Calculated properties

Formula; Space group; System; Functional; Remark; Result
SiO2; -; Cr migration by the interstitial mechanism, α-quartz, charge 0, unpaired electrons: 4; RPA+ on HSE06's orbitals; "r2SCAN's value in the smaller cell, where this and the later corrections are taken, differs from the larger cell's by 0.24 eV; this method missed its lab check"; migration energy Em parallel to [0 0 1] 1.03 eV
ordered Hf₀.₅Zr₀.₅O₂; P4̄m2; oxygen vacancy (Va_O) diffusion, ion charge: -2, path: the easiest; r2SCAN on a learned potential's paths; -; migration barrier 0.40 eV
Y₂O₃; -; cobalt diffusing interstitially, bixbyite, +1 charge state, unpaired electrons: 2; RPA+ on r2SCAN's orbitals; this method missed its lab check; migration barrier in all three dimensions 1.09 eV
LiTaO3; -; Ag migration by the interstitial mechanism, rhombohedral, charge +1; RPA+ on HSE06's orbitals; this method missed its lab check; migration barrier in all three dimensions 2.08 eV
AlN; -; Ni migration by the interstitial mechanism, wurtzite, charge 0; RPA+ on HSE06's orbitals; this method missed its lab check; migration energy within the (0 0 1) plane 0.96 eV
GaN; -; aluminum–vacancy pair moving on the gallium sublattice, -3 charge state; RPA+ on HSE06's orbitals; this method missed its lab check; migration energy within the (0 0 1) plane 2.18 eV
HfO₂; -; hafnium vacancy (Va_Hf) diffusion, monoclinic, -4 charge state; CCSD(T) embedded in RPA+; not checked against measurements; migration energy for a nearest-neighbour jump of 3.31 Å 2.28 eV
SnO; P4/nmm; silicon diffusing interstitially, tetragonal, neutral; DFT (r2SCAN); "In r2SCAN a form with the displaced host atom further from the guest, or the host further rearranged, lies up to 0.2 eV below the lowest compact form; In r2SCAN, at the lowest form, the triplet lies only +0.07 eV from the closed shell before it relaxes, and no path was calculated in it"; migration barrier within the (0 0 1) plane 1.90 eV
GaSb; -; vanadium diffusing interstitially, +1 charge state, unpaired electrons: 4; DFT (r2SCAN); In r2SCAN, at the lowest form, a mostly filled level lies 0.12 eV above the host's conduction edge, so with that method's gap the defect may not hold this charge there; energy barrier for three-dimensional migration 0.73 eV
InGaZnO4; -; As migration by the interstitial mechanism, ordered crystalline, charge +3; RPA+ on r2SCAN's orbitals; this method missed its lab check; migration energy Em parallel to [0 1 0] 1.43 eV
BN; -; As migration by the interstitial mechanism, zinc-blende, charge -1; DFT (r2SCAN); this method missed its lab check; migration barrier in all three dimensions 6.71 eV
ordered In₀.₅Ga₀.₅As; P4̄m2; molybdenum diffusing interstitially, ordered zinc-blende, +2 charge state, unpaired electrons: 2; hybrid DFT (HSE06); "The search reached its limit of time before it had tried every likely hop, so a lower path is likelier than usual; If the spin changes on the way, to 4 unpaired electrons, the barrier in r2SCAN could be as low as 0.62 eV; If the spin changes on the way, to 4 unpaired electrons, the barrier in HSE06 could be as low as 0.62 eV"; migration barrier within the (0 0 1) plane 0.91 eV